First-principles data

When the reaction O-H* + AlEt3 → O-AlEt2* + C2H6 (first ligand exchange) on hydroxylated (-111) surface of monoclinic HfO2, bearing 2.3 terminal and 2.3 bridging OH groups per square nanometre (surface cell area 1.31 nm²) is calculated with ωB97M-V//r²SCAN+rVV10 (remark: not checked against measurements; other bonds change too), the reaction energy (from the separated reactants to the separated products) is -3.18 eV and the reaction energy (from the separated reactants to the adsorbed products, before desorption) is -2.66 eV.

We ran optB88-vdW//rev-vdW-DF2 on the reaction Ru(cod)(CO)2* → Ru(cod)(CO)* + CO* on Ru(0001) (cod: 1,5-cyclooctadiene) (remark: this method puts whole depositions too far uphill) and found that its reaction energy (each species adsorbed separately) is -0.12 eV.

We ran rev-vdW-DF2//r²SCAN+rVV10 on the reaction [C6H6N]* + MoCl5 → Cl* + [C6H6N]MoCl4 at a full inhibitor layer of aniline (bound by aniline + OH* → C6H6N* + H2O; 2.7 per nm²), less one molecule per cell, on amorphous TiO2 film surface with an areal OH density of 4.1/nm² (1.46 nm² surface unit cell) (remark: not checked against measurements; in the adsorbed product the ligand only bridges to the surface; one patch of a glass that a learned potential made) and found that its reaction energy (from the separated reactants to the adsorbed products) is -1.57 eV.

When the reaction AlBr* → Al* + Br* on Mo(321) is calculated with optB88-vdW//rev-vdW-DF2 (remark: this method puts whole depositions too far uphill), the reaction energy (each species adsorbed separately) is -0.45 eV.

When the reaction HCl* + O* → OH* + Cl* on Mo/N-terminated β-Mo2N(001) is calculated with r²SCAN+rVV10//rev-vdW-DF2 (remark: not checked against measurements), the reaction energy (each species adsorbed separately) is -1.80 eV.

When WO(OH)* → WO2* + H* on W(110) is calculated with optB88-vdW//rev-vdW-DF2 (remark: this method puts whole depositions too far uphill), the reaction energy (each species adsorbed separately) is -0.73 eV.

We ran RPBE//r²SCAN+rVV10 on the reaction O-Hf(OMe)3* → O-HfH(OMe)2* + H2C=O (β-hydride elimination; following O-H* + Hf(OMe)4 → O-Hf(OMe)3* + MeOH; the grafted Hf is bonded to one O and one OH of the surface) on α-cristobalite SiO2(101) with 4.9 Q3 silanols (single Si-OH) per nm² (surface cell area 1.63 nm²) (remark: not checked against measurements) and found that its reaction energy (to the separated products) is 2.62 eV, its reaction energy (to the adsorbed products, before desorption) is 2.39 eV and its desorption energy of the gaseous product is 0.23 eV.

When the reaction SiHBr3* → SiBr3* + H* on Si-terminated NbSi2(10-12) is calculated with rev-vdW-DF2 (remark: not checked against measurements), the reaction energy (each species adsorbed separately) is -1.16 eV.

When the dissociation of SiCl3OC(CH3)(CHC(CH3)(O))* into acac* and SiCl3* on Si-terminated CoSi2(111) (acac: acetylacetonate) is calculated with optB88-vdW//rev-vdW-DF2 (remark: not checked against measurements; a lower, chelated state may have been missed), the reaction energy (each species adsorbed separately) is -0.40 eV.

We ran r²SCAN+rVV10//rev-vdW-DF2 on the reaction Al(CH3CH(CH2)CH3)(Me-amd)* → Al(Me-amd)* + CH3CH(CH2)CH3* on Al/Rh-terminated RhAl(110) (Me-amd: N,N'-dimethylacetamidinate) (remark: this method puts whole depositions too far uphill) and found that its reaction energy (each species adsorbed separately) is 0.11 eV.

We ran r²SCAN+rVV10//rev-vdW-DF2 on the reaction SiClI* → SiCl* + I* on Si-terminated MnP-type RhSi(011) (axes b < a < c) (remark: not checked against measurements) and found that its reaction energy (each species adsorbed separately) is 0.09 eV.

When RuH2(PF3)3* dissociation to RuH2(PF3)2* + PF3* over the Ru/Si-terminated CsCl-type RuSi(110) slab is calculated with RPBE//rev-vdW-DF2 (remark: this method puts whole depositions too far uphill), the reaction energy (each species adsorbed separately) is -0.42 eV.

We ran HSE06-D3(BJ)//r²SCAN+rVV10 on the reaction [C2H3O2]* + Ru(tmm)(CO)3 → [C2H3O2]Ru(tmm)(CO)2* + CO (Ru(tmm)(CO)3 = tricarbonyl(trimethylenemethane)ruthenium) at a full inhibitor layer of acetic acid (bound by AcOH + OH* → C2H3O2* + H2O; 5.6 per nm²) on native copper oxide modeled as Cu2O(100) with 5.6 bridging OH nm⁻² (1.43 nm² surface unit cell) (remark: not checked against measurements; the separated products may be too high) and found that its reaction energy (from the separated reactants to the separated products) is 0.99 eV.

We ran rev-vdW-DF2 on the reaction Rh(C2H5)(CO)2* → Rh(C2H4)(CO)2* + H* on Rh(111) (remark: this method puts whole depositions too far uphill) and found that its reaction energy (each species adsorbed separately) is -0.42 eV.

When the Al(CH3)2Cl2* fragmentation step giving Al(CH3)Cl2* + CH3* on an Al3Sc(111) slab with an Al/Sc mixed termination is calculated with rev-vdW-DF2 (remark: this method puts whole depositions too far uphill), the reaction energy (each species adsorbed separately) is -0.29 eV.

When the reaction acetone → C3H6O* (in which its C bonds to the surface's N) on pristine (100) surface of TiN (1.16 nm² surface unit cell) is calculated with RPBE//r²SCAN+rVV10 (remark: not checked against measurements), the reaction energy (from the separated reactants to the adsorbed products) is 0.54 eV.

We ran optB88-vdW//rev-vdW-DF2 on the bond-breaking step that turns adsorbed SiClF into adsorbed SiF plus chlorine adatom on Ni/Si-terminated NiSi(111) (remark: not checked against measurements) and found that its reaction energy (each species adsorbed separately) is -0.63 eV.

When the reaction chain-C6* → 2 CCC* on Si-terminated tetragonal MoSi2(112) (chain-C6: a chain of bare carbon atoms) is calculated with RPBE//rev-vdW-DF2 (remark: not checked against measurements; the surface itself rearranges), the reaction energy (each species adsorbed separately) is 0.22 eV.

We ran HSE06-D3(BJ)//r²SCAN+rVV10 on the reaction MoO2Cl2 → MoO2Cl* + Cl* on model native oxide of Mo: a-MoO3, 4.1 OH nm⁻² (1.46 nm² surface unit cell) (remark: not checked against measurements; one patch of a glass that a learned potential made; the product isn't quite the equation's) and found that its reaction energy (from the separated reactants to the adsorbed products) is -0.40 eV.

When the reaction SiH3SiH2SiH2* → SiH3SiH2* + SiH2* on Si-terminated tetragonal WSi2(112) is calculated with optB88-vdW//rev-vdW-DF2 (remark: not checked against measurements), the reaction energy (each species adsorbed separately) is -0.48 eV.

When the reaction Hf(N(CH3)2)2(NH2)* → Hf(HN(CH3)2)(N(CH3)2)(NH)* on Hf/N-terminated HfN(100) is calculated with optB88-vdW//rev-vdW-DF2 (remark: this method puts whole depositions too far uphill; the program warned about an electronic state), the reaction energy (each species adsorbed separately) is 0.45 eV.

When the reaction Si-O + HF → Si-F + H-O of one molecule with one Si-O bond in Si2N2O in the amorphous state (at one 1.68 Å bond selected for a low product energy, attacked Si coordinated by 3 O and 1 N, leaving O by 2 Si, Si–O–Si angle 89°) is calculated with r²SCAN on r²SCAN+rVV10 geometries (remark: the same calculation in r2SCAN+rVV10 missed its lab check on reaction energies; a learned potential made the glass; other bonds change too; the molecule splits at another bond first), the reaction energy (from the free gas and the empty glass, negative if favourable) is -1.19 eV.

When the reaction O-H* + MoO2Cl2 → O-MoO2Cl* + HCl at a full inhibitor layer of acetic acid (bound by AcOH + OH* → C2H3O2* + H2O; 5.7 per nm²), less one molecule per cell, on wurtzite CoO(0001) with 5.7 bridging OH per nm² (a model of cobalt's native oxide) (1.40 nm² cell) is calculated with r²SCAN+rVV10 (remark: not checked against measurements), the reaction energy (from the separated reactants to the adsorbed products) is -1.39 eV and the reaction energy (from the separated reactants to the separated products) is -0.93 eV.

When the reaction SiHN(C(CH3)(NCH3))(CH3)* → SiN(C(CH3)(NCH3))(CH3)* + H* on Si-terminated IrSi(011) (axes b < a < c) is calculated with optB88-vdW//rev-vdW-DF2 (remark: not checked against measurements), the reaction energy (each species adsorbed separately) is 0.05 eV.